Task: estimate the r2SCAN+rVV10 result for the (0001) surface of Ta2MoCo9 (P-3m1) (6.2 Å slab).
Answer: density of states within about 0.2 eV of the Fermi level 0.790 states/eV per atom, spin polarisation near the Fermi level -39.34 % and largest spin moment on one atom 1.363 μB

Task: estimate the HSEsol result for the (100) surface of SrCuZn3 (Cmcm) (6.0 Å film).
Answer: density of states within about 0.2 eV of the Fermi level 0.392 states/eV per atom

Task: estimate the HLE17 result for the (11-20) surface of YNi2In (R-3m) (8.8 Å slab).
Answer: density of states within about 0.2 eV of the Fermi level 0.754 states/eV per atom

Task: estimate the HSE result for a (110) film of Zr3Ti2Zn (about 9 Å thick, with Hf for the outermost Ti).
Answer: density of states within about 0.2 eV of the Fermi level 0.651 states/eV per atom, spin polarisation near the Fermi level -10.77 % and largest spin moment on one atom 0.546 μB

Q: What does r²SCAN give for the (001) surface of FePt3Ga (C2/c) (6.6 Å slab)?
A: The density of states within about 0.2 eV of the Fermi level is 0.513 states/eV per atom and the largest spin moment on one atom is 3.519 μB.

Task: estimate the r2SCAN+SOC result for the (100) surface of Cu5Sn (Cmmm) (7.6 Å slab).
Answer: density of states within about 0.2 eV of the Fermi level 0.311 states/eV per atom

Task: estimate the mBEEF result for the (110) surface of Zn3Al (P4/mmm) (7.8 Å slab).
Answer: density of states within about 0.2 eV of the Fermi level 0.389 states/eV per atom

Task: estimate the DFT-LDA result for the (10-10) surface of In3Sb2 (P-3m1) (4.2 Å slab) (remark: doubtful).
Answer: density of states within about 0.2 eV of the Fermi level 0.684 states/eV per atom

Task: estimate the HSE result for the (110) surface of Sc3AuAl2 (P4/mmm) (9.6 Å slab).
Answer: density of states within about 0.2 eV of the Fermi level 0.538 states/eV per atom

Task: estimate the r2SCAN+rVV10 result for the (101) surface of CaSc4Ni5 (P4/mmm) (12.4 Å slab).
Answer: density of states within about 0.2 eV of the Fermi level 0.708 states/eV per atom

Q: What does optB88-vdW give for the (101) surface of Ir2AuSi2 (I4/mmm) (10.4 Å film)?
A: The density of states within about 0.2 eV of the Fermi level is 0.275 states/eV per atom.

Task: estimate the HISS result for the (10-10) surface of Y2FeCo3 (P6_3/mmc) (4.4 Å slab) (remark: doubtful: the cells may be in different spin or electronic states, so their differences needn't come from the stated change).
Answer: density of states within about 0.2 eV of the Fermi level 0.259 states/eV per atom, spin polarisation near the Fermi level 4.08 % and largest spin moment on one atom 3.119 μB